With r2SCAN+rVV10, we obtain for the reaction Si-CH3 + HCl → Si-Cl + CH4 of one molecule with one Si-CH3 bond in amorphous SiC:H with a hydrogen content of 42 at.% (simulation cell Si40C44H60) (at one 1.89 Å bond picked for a low product, with the attacked Si bonded to 4 C, and the leaving C to 3 H and 1 Si at angles of 104°, 109° and 122° to the bond, in the product) (remark: the glass is a bond-switching model) an internuclear distance r between the attacked silicon and the chlorine of the attacking molecule of 2.12 Å.
With r2SCAN+rVV10, we obtain for the reaction Si-F + HCl → Si-Cl + HF of one molecule with one Si-F bond in Si36F8O68 model of FSG (SiOF) containing 7 atom % F (at one 1.58 Å bond picked for a low transition state, with the attacked Si bonded to F at 1.58, O at 1.61, O at 1.61 and O at 1.61 Å, and the leaving F to 1 Si, in the product) (remark: the glass is a bond-switching model) an internuclear distance r between the attacked silicon and the chlorine of the attacking molecule of 2.01 Å.
With r2SCAN+rVV10, we obtain for the reaction Si-CH3 + HCl → Si-Cl + CH4 of one molecule with one Si-CH3 bond in OSG network (SiCOH) of composition Si27C18O45H54 with 1.5 silicon atoms per CH3 group (at one 1.84 Å bond picked as typical, with the attacked Si bonded to 3 O and 1 C, and the leaving C to 3 H and 1 Si at angles of 107°, 112° and 113° to the bond, in the product) (remark: the glass is a bond-switching model) an internuclear distance r between the attacked silicon and the chlorine of the attacking molecule of 2.04 Å.
Calculations on the reaction Si-CH3 + HCl → Si-Cl + CH4 of one molecule with one Si-CH3 bond in amorphous carbon-doped silicon oxide (SiCOH) with a methyl/Si molar ratio of one third (represented by Si30C10O55H30) (at one 1.84 Å bond picked for a low transition state, with the attacked Si bonded to 3 O and 1 C, and the leaving C to 3 H and 1 Si at angles of 111°, 111° and 111° to the bond, in the product) with r2SCAN+rVV10 (remark: the glass is a bond-switching model) yield an internuclear distance r between the attacked silicon and the chlorine of the attacking molecule of 2.03 Å.